{"formula": "Gd3AuAl5", "sg": "P-62m, #189", "xc": "r²SCAN", "remark": "the magnetic order is undecided", "net magnetic moment μ [μB/atom]": 0.00}
{"formula": "YbI2", "sg": "P63mc", "xc": "r2SCAN+rVV10", "net magnetic moment μ [μB/atom]": 0.00}
{"formula": "wolframite-type manganese tungstate", "xc": "r2SCAN+U", "net magnetic moment μ [μB/atom]": 0.00}
{"formula": "Li2HgO2", "sg": "Pmm2, #25", "xc": "r²SCAN", "net magnetic moment μ [μB/atom]": 0.00}
{"formula": "CsRb4AgBi2", "sg": "R-3m, #166", "xc": "r2SCAN+rVV10", "net magnetic moment μ [μB/atom]": 0.00}
{"formula": "germanium nitride", "sg": "P3m1, #156", "xc": "r²SCAN", "net magnetic moment μ [μB/atom]": 0.00}
{"formula": "Rb4BeP2", "sg": "C2/m, #12", "xc": "r2SCAN+rVV10", "net magnetic moment μ [μB/atom]": 0.00}
{"formula": "tantalum carbosulfide", "sg": "P3m1, #156", "xc": "r2SCAN+rVV10", "net magnetic moment μ [μB/atom]": 0.00}
{"formula": "Hf2Co7", "sg": "Fmmm, #69", "xc": "r²SCAN", "net magnetic moment μ [μB/atom]": 1.08}
{"formula": "Cs2CuHg2O4", "sg": "P-1, #2", "xc": "r2SCAN+rVV10", "net magnetic moment μ [μB/atom]": 0.00}
{"formula": "Li2FeCrO4", "sg": "P2/c, #13", "xc": "r2SCAN+U", "net magnetic moment μ [μB/atom]": 0.00}
{"formula": "U4Os7Be6", "sg": "Im-3m, #229", "xc": "r²SCAN", "net magnetic moment μ [μB/atom]": 0.21}
{"formula": "FeBe4Al", "sg": "F-43m, #216", "xc": "PBE", "net magnetic moment μ [μB/atom]": 0.13}
{"formula": "iron(III) tantalate", "sg": "P-421m, #113", "xc": "r2SCAN+rVV10", "net magnetic moment μ [μB/atom]": 0.00}
{"formula": "TiPtAl2", "sg": "Cmcm, #63", "xc": "r²SCAN", "net magnetic moment μ [μB/atom]": 0.00}
{"formula": "SrSi6", "sg": "Cmcm, #63", "xc": "r²SCAN", "net magnetic moment μ [μB/atom]": 0.00}